Calculated properties

When gaseous SeO2Cl2 (name: dichlorodioxoselenium) is calculated with binary-encounter-Bethe (BEB) theory on G0W0 levels//ωB97X-D3(BJ) (remark: not checked against measurements), the electron-impact ionization rate coefficient (Maxwellian electrons, kT = 2 eV) is 1.2e-16 m³/s, the electron-impact ionization rate coefficient (Maxwellian electrons, kT = 3 eV) is 1.4e-15 m³/s, the electron-impact ionization rate coefficient (Maxwellian electrons, kT = 5 eV) is 1.2e-14 m³/s and the electron-impact ionization rate coefficient (Maxwellian electrons, kT = 10 eV) is 7.3e-14 m³/s.
When gaseous Mo(PMe3) (name: (trimethylphosphine)molybdenum) is calculated with binary-encounter-Bethe (BEB) theory on G0W0 levels//ωB97X-D3(BJ) (remark: not checked against measurements; a ground state's spin is unsure), the electron-impact ionization rate coefficient (Maxwellian electrons, kT = 2 eV) is 4.8e-15 m³/s, the electron-impact ionization rate coefficient (Maxwellian electrons, kT = 3 eV) is 1.8e-14 m³/s, the electron-impact ionization rate coefficient (Maxwellian electrons, kT = 5 eV) is 6.3e-14 m³/s and the electron-impact ionization rate coefficient (Maxwellian electrons, kT = 10 eV) is 2.1e-13 m³/s.
When gaseous AlH(nPr) (name: hydrido(propyl)aluminium) is calculated with binary-encounter-Bethe (BEB) theory on G0W0 levels//ωB97X-D3(BJ) (remark: not checked against measurements), the electron-impact ionization rate coefficient (Maxwellian electrons, kT = 2 eV) is 7.4e-16 m³/s, the electron-impact ionization rate coefficient (Maxwellian electrons, kT = 3 eV) is 4.4e-15 m³/s, the electron-impact ionization rate coefficient (Maxwellian electrons, kT = 5 eV) is 2.3e-14 m³/s and the electron-impact ionization rate coefficient (Maxwellian electrons, kT = 10 eV) is 1.1e-13 m³/s.
When gaseous C5Me5 (name: pentamethylcyclopentadienyl radical) is calculated with binary-encounter-Bethe (BEB) theory on G0W0 levels//ωB97X-D3(BJ) (remark: not checked against measurements), the electron-impact ionization rate coefficient (Maxwellian electrons, kT = 2 eV) is 1.3e-15 m³/s, the electron-impact ionization rate coefficient (Maxwellian electrons, kT = 3 eV) is 7.7e-15 m³/s, the electron-impact ionization rate coefficient (Maxwellian electrons, kT = 5 eV) is 4.2e-14 m³/s and the electron-impact ionization rate coefficient (Maxwellian electrons, kT = 10 eV) is 2e-13 m³/s.
When gaseous NCl (name: nitrogen monochloride) is calculated with binary-encounter-Bethe (BEB) theory on G0W0 levels//ωB97X-D3(BJ) (remark: not checked against measurements), the electron-impact ionization rate coefficient (Maxwellian electrons, kT = 2 eV) is 6.1e-17 m³/s, the electron-impact ionization rate coefficient (Maxwellian electrons, kT = 3 eV) is 6.3e-16 m³/s, the electron-impact ionization rate coefficient (Maxwellian electrons, kT = 5 eV) is 5e-15 m³/s and the electron-impact ionization rate coefficient (Maxwellian electrons, kT = 10 eV) is 3e-14 m³/s.
We ran binary-encounter-Bethe (BEB) theory on Hartree-Fock orbitals with an ωB97M-V threshold on gaseous PtBr2 (name: platinum dibromide) (remark: not checked against measurements) and found that its electron-impact ionization rate coefficient (Maxwellian electrons, kT = 2 eV) is 2.7e-16 m³/s.
We ran binary-encounter-Bethe (BEB) theory on G0W0 levels//ωB97X-D3(BJ) on gaseous SiCl3(Me-amd) (name: trichloro(N,N'-dimethylacetamidinato)silane) (remark: not checked against measurements) and found that its electron-impact ionization rate coefficient (Maxwellian electrons, kT = 2 eV) is 6.5e-16 m³/s, its electron-impact ionization rate coefficient (Maxwellian electrons, kT = 3 eV) is 5.6e-15 m³/s, its electron-impact ionization rate coefficient (Maxwellian electrons, kT = 5 eV) is 3.8e-14 m³/s and its electron-impact ionization rate coefficient (Maxwellian electrons, kT = 10 eV) is 2e-13 m³/s.
We ran binary-encounter-Bethe (BEB) theory on G0W0 levels//ωB97X-D3(BJ) on gaseous Y(NH2)(NMe2)2 (name: amidobis(dimethylamido)yttrium) (remark: not checked against measurements) and found that its electron-impact ionization rate coefficient (Maxwellian electrons, kT = 2 eV) is 1.4e-15 m³/s, its electron-impact ionization rate coefficient (Maxwellian electrons, kT = 3 eV) is 8.4e-15 m³/s, its electron-impact ionization rate coefficient (Maxwellian electrons, kT = 5 eV) is 4.4e-14 m³/s and its electron-impact ionization rate coefficient (Maxwellian electrons, kT = 10 eV) is 2e-13 m³/s.
We ran binary-encounter-Bethe (BEB) theory on G0W0 levels//ωB97X-D3(BJ) on gaseous AlMe3(SMe2) (name: (dimethyl sulfide)trimethylaluminium) (remark: not checked against measurements) and found that its electron-impact ionization rate coefficient (Maxwellian electrons, kT = 2 eV) is 7.1e-16 m³/s, its electron-impact ionization rate coefficient (Maxwellian electrons, kT = 3 eV) is 5.6e-15 m³/s, its electron-impact ionization rate coefficient (Maxwellian electrons, kT = 5 eV) is 3.5e-14 m³/s and its electron-impact ionization rate coefficient (Maxwellian electrons, kT = 10 eV) is 1.8e-13 m³/s.
When gaseous SiF2(NEtMe) (name: (ethylmethylamido)difluorosilicon) is calculated with binary-encounter-Bethe (BEB) theory on G0W0 levels//ωB97X-D3(BJ) (remark: not checked against measurements), the electron-impact ionization rate coefficient (Maxwellian electrons, kT = 2 eV) is 3.2e-16 m³/s, the electron-impact ionization rate coefficient (Maxwellian electrons, kT = 3 eV) is 2.5e-15 m³/s, the electron-impact ionization rate coefficient (Maxwellian electrons, kT = 5 eV) is 1.7e-14 m³/s and the electron-impact ionization rate coefficient (Maxwellian electrons, kT = 10 eV) is 9.5e-14 m³/s.
We ran binary-encounter-Bethe (BEB) theory on Hartree-Fock orbitals with an ωB97M-V threshold on gaseous RuH2(PF3)4 (name: dihydridotetrakis(trifluorophosphine)ruthenium) (remark: not checked against measurements) and found that its electron-impact ionization rate coefficient (Maxwellian electrons, kT = 2 eV) is 1.7e-16 m³/s and its electron-impact ionization rate coefficient (Maxwellian electrons, kT = 3 eV) is 1.7e-15 m³/s.
When gaseous AuF2 (name: gold difluoride) is calculated with binary-encounter-Bethe (BEB) theory on Hartree-Fock orbitals with an ωB97M-V threshold (remark: not checked against measurements; its ionization threshold is unsure), the electron-impact ionization rate coefficient (Maxwellian electrons, kT = 2 eV) is 2.3e-17 m³/s and the electron-impact ionization rate coefficient (Maxwellian electrons, kT = 3 eV) is 3.4e-16 m³/s.